{"compound": "WSc6O12", "space_group": "R-3, no. 148", "system": "-2% uniaxial strain along [1-100]", "method": "PBEsol", "hole eff. mass (directional harmonic avg.) [m₀]": 1.117, "E_strain [meV atom⁻¹]": 2.565, "applied uniaxial stress (σ > 0 for tension) [GPa]": -3.466}
{"compound": "TiSnF6", "space_group": "Fm-3m, no. 225", "method": "SevenNet-0 (machine-learned potential)", "remark": "without LO-TO splitting", "highest-frequency Γ mode without LO–TO splitting [cm^-1]": 534}
{"compound": "CdPb4SeTe4", "space_group": "I4/mmm, no. 139", "method": "B3LYP", "calculated band gap [eV]": 1.17}
{"compound": "Fe2AsTe", "space_group": "P6_3/mmc, no. 194", "method": "rev-vdW-DF2", "net magnetization [μB/atom]": 0.43}
{"compound": "Au3RuCa2O6", "space_group": "C2/m, no. 12", "method": "PBEsol", "electronic DOS in a window of about ±0.4 eV centered on the Fermi energy [states/eV per atom]": 0.413, "spin polarisation near the Fermi level [%]": 12.28, "maximum local spin moment [Bohr magnetons]": 1.122}
{"compound": "FeV2C2", "space_group": "Cmc2_1, no. 36", "method": "LDA", "electronic DOS in a window of about ±0.2 eV centered on the Fermi energy [states/eV per atom]": 0.876, "spin polarisation near the Fermi level [%]": -11.79, "maximum local spin moment [Bohr magnetons]": 0.887}
{"compound": "simple cubic BiBaO3", "system": "at 1.5 GPa", "method": "PBEsol", "remark": "doubtful: the cells may differ in a second way, such as a distortion that only some of them made, so their differences needn't come from the stated change", "electronic DOS in a window of about ±0.4 eV centered on the Fermi energy [states/eV per atom]": 0.144}
{"compound": "Ga4Ca2Na", "space_group": "Immm, no. 71", "system": "-1.5% biaxial strain in the (100) plane", "method": "r2SCAN", "remark": "doubtful", "E_strain [meV atom⁻¹]": 2.374}
{"compound": "Mg2K3F7", "space_group": "I4/mmm, no. 139", "system": "-1% biaxial strain in the (001) plane", "method": "PET-OMAD-S (machine-learned potential)", "E_strain [meV atom⁻¹]": 1.115, "average in-plane stress (σ_xx + σ_yy)/2 (tensile > 0) [GPa]": -1.313}
{"compound": "Ta3CrAl2C2", "space_group": "P3m1", "system": "+2% biaxial strain in the (0001) plane", "method": "LDA", "average volume per atom [Å3/atom]": 13.5}
{"compound": "MoPt3S8", "space_group": "C2/m", "method": "rVV10", "remark": "not the ground state", "electronic DOS in a window of about ±0.4 eV centered on the Fermi energy [states/eV per atom]": 0.287, "spin polarisation near the Fermi level [%]": 36.97, "maximum local spin moment [Bohr magnetons]": 1.310}
{"compound": "ordered PbSe0.5Te0.5", "space_group": "P4/mmm, no. 123", "method": "PBEsol", "average volume per atom [Å3/atom]": 31.1}
{"compound": "3R-MoS2", "space_group": "R3m", "system": "+2.25% shear strain between [11-20] and [0001]", "method": "LDA", "E_strain [meV atom⁻¹]": 0.666, "shear stress [GPa]": 0.578}
{"compound": "ordered CuIn0.25Ga0.25Al0.5S2", "space_group": "Amm2, no. 38", "system": "+2% uniaxial strain along [100]", "method": "r2SCAN", "hole eff. mass (directional harmonic avg.) [m₀]": 0.607, "E_strain [meV atom⁻¹]": 2.335, "applied uniaxial stress (σ > 0 for tension) [GPa]": 2.045}
{"compound": "Pd3AgNb6", "space_group": "Amm2, no. 38", "method": "r2SCAN+SOC", "electronic DOS in a window of about ±0.2 eV centered on the Fermi energy [states/eV per atom]": 0.725}
{"compound": "CuUGe", "space_group": "P-6m2, no. 187", "method": "r2SCAN", "electronic DOS in a window of about ±0.2 eV centered on the Fermi energy [states/eV per atom]": 1.321, "mean magnitude of the group velocity on the Fermi surface [10⁵ m/s]": 1.258, "spin polarisation near the Fermi level [%]": 83.85, "maximum local spin moment [Bohr magnetons]": 2.448}